First-principles data

Task: estimate the PET-MAD-S 1.6 (machine-learned potential) result for ordered In0.75Ga0.25Te (I422) (remark: doubtful: the cell and its end members may not have kept one structure).
Answer: E_mix (ref. InTe and GaTe, both I4/mcm) 28.08 meV atom⁻¹